crystal & symmetry & system & theory & result \\
\hline
monoclinic copper nickel telluride (Cu$_2$NiTe$_2$) & P2$_1$/m, no. 11 & - & DFT (r2SCAN) & formation energy per atom -0.1 eV per atom \\
rhombohedral NiGeO$_3$ & R$\bar{3}$, no. 148 & - & DFT (r2SCAN) & theoretical band-gap energy 2.9 eV \\
monoclinic Sr$_2$BiSbO$_6$ & P2$_1$/c, no. 14 & (010) slab & DFT (r2SCAN) & ionization potential (semilocal DFT) 5.01 eV; χ (semilocal DFT) 2.42 eV \\
monoclinic ordered LiGa$_{0.25}$Al$_{0.75}$O$_2$ & C2, no. 5 & - & an optimally tuned hybrid (PBE-based) & tuned short-range Hartree–Fock exchange fraction 33.8 %; position variance ⟨r²⟩ − ⟨r⟩² of the tuning Wannier function 0.93 Å² \\
CaTa2O4 & Pmm2 & - & hybrid DFT (HSE06) & theoretical band-gap energy 1.9 eV \\
orthorhombic Li$_4$Mn$_2$TiSnO$_8$ & P222$_1$, no. 17 & - & r2SCAN+U & formation energy per atom -2.3 eV per atom \\
orthorhombic Zn$_2$SbN$_3$ & Imm2, no. 44 & - & the study of doping limits (r2SCAN+rVV10, against HSE06's band edges) & p-type doping limit above the VBM 0.56 eV; n-type doping limit below the CBM -1.11 eV \\
tetragonal Lu$_3$Mg$_2$GaGe$_2$O$_{12}$ & I4$_1$/a, no. 88 & - & DFT (r2SCAN) & crystallographic density D$_x$ 7.12 g/cm^3; energy relative to competing phases 38 meV/atom; E$_{coh}$ per atom 5.93 eV per atom \\
kyanite-type Al$_2$GeO$_5$ & P$\bar{1}$, no. 2 & (1$\bar{1}$0) slab & DFT (r2SCAN) & surface energy σ 1.4 J/m² \\
CaMoO4 & I41/amd & (100) surface & DFT (r2SCAN) & ionization potential (IP) 7.9 eV \\
Hf3Sn2N2 & R-3m & (0001) surface & DFT (r2SCAN) & surface energy σ 0.4 J/m² \\
monoclinic lanthanum copper tungsten oxide (La$_4$Cu$_3$WO$_{12}$) & P2$_1$/c, no. 14 & - & r2SCAN+U & magnetic moment per atom 0.0 μB/atom \\
triclinic bismuth magnesium oxide (Bi$_2$Mg$_8$O$_{11}$) & P$\bar{1}$, no. 2 & - & r2SCAN+U & magnetic moment per atom 0.0 μB/atom \\
orthorhombic aluminum nitride (AlN) & Cmc2$_1$, no. 36 & (010) slab & DFT (r2SCAN) & surface energy σ 2.1 J/m² \\
orthorhombic In$_3$BO$_6$ & Pnma, no. 62 & - & hybrid DFT (HSE06) & theoretical band-gap energy 3.3 eV \\
triclinic BiRhSn$_6$Ge$_{16}$O$_{48}$ & P1, no. 1 & - & r2SCANh & theoretical band-gap energy 1.4 eV \\